Simulation summary

Task: estimate the r2SCAN result for a trigonal In13P11S3(21-30) slab (P3) (remark: may be polar).
Answer: specific surface energy 0.7 J m⁻²

Task: estimate the r2SCAN result for a hexagonal Cr2CN(10-11) slab (P63/mmc).
Answer: specific surface energy 2.0 J m⁻²

Task: estimate the r2SCAN result for an orthorhombic Li5PS4Cl2(1 1 1) slab (Amm2).
Answer: specific surface energy 0.3 J m⁻²

Task: estimate the r2SCAN+rVV10 result for a monoclinic InBiSe2(1 1 1) slab (C2/m).
Answer: specific surface energy 0.3 J m⁻²

Q: What does r2SCAN give for the (112) surface of ZrTiCr2Ge2 (P21/m)?
A: The specific surface energy is 1.8 J m⁻².

Q: What does r2SCAN give for an orthorhombic MoGaZn2N4(1 0 0) slab (Pmn21)?
A: The specific surface energy is 0.8 J m⁻².

Q: What does r2SCAN+rVV10 give for a tetragonal AlMg2CuTe4(1 0 1) slab (I-42m)?
A: The specific surface energy is 0.5 J m⁻².

Task: estimate the r2SCAN result for the (10-10) surface of Mn2GaC (P63/mmc).
Answer: specific surface energy 1.4 J m⁻²